When rubidium dimolybdate (space group Ama2, #40) is calculated with r2SCAN meta-GGA, the hole mass (along a) is 5.7 m_e, the hole mass (along b) is 39 m_e and the hole mass (along c) is 44 m_e.
We ran r2SCAN meta-GGA on Pd4InGe (space group Pnma, #62) and found that its mean Bader charge (Pd) is -0.29 e, its mean Bader charge (In) is 0.68 e and its mean Bader charge (Ge) is 0.49 e.
We ran r2SCAN+U on PbZnCoF6 (space group P-31c) and found that its field gradient Vzz (Pb) is -5.54 ×10²¹ V/m², its field gradient's asymmetry (Pb) is 0.00, its field gradient Vzz (Zn) is 1.14 ×10²¹ V/m², its field gradient's asymmetry (Zn) is 0.00, its quadrupole coupling size (Zn) is 3.35 MHz and its highest NQR line (Zn) is 1.01 MHz.
We ran r2SCAN meta-GGA on Au3Zn2Sn2 (space group C2/m, #12) and found that its energy of formation is -0.11 eV per atom.
We ran r2SCAN meta-GGA on Sr2MnRh2 (space group Immm, #71) (remark: metallic, and in good metals electrons carry most of the heat) and found that its bulk over shear modulus is 2.36, its longitudinal sound speed is 3.96 km/s, its transverse sound speed is 2.06 km/s, its mean sound speed is 2.30 km/s, its Debye temperature is 241 K and its minimum lattice thermal conductivity is 0.55 W/(m K).
We ran r2SCAN meta-GGA on Sr2Au2Zn3 (space group C2/m) and found that its interband ε2 (3 eV) is 5.6 and its interband ε2 (5 eV) is 3.7.
When BaMnSiSe4 (space group P21/m, #11) is calculated with r2SCAN+rVV10, the field gradient Vzz (Ba) is -3.14 ×10²¹ V/m², the field gradient's asymmetry (Ba) is 0.25, the quadrupole coupling size (Ba) is 17.9 MHz, the highest NQR line (Ba) is 9.05 MHz, the field gradient Vzz (Mn) is -2.93 ×10²¹ V/m² and the field gradient's asymmetry (Mn) is 0.97.
When TlPbDyCl6 (space group P-31c, #163) is calculated with r2SCAN+rVV10, the hole mass (in the ab plane) is 1.1 m_e and the hole mass (along c) is 2.3 m_e.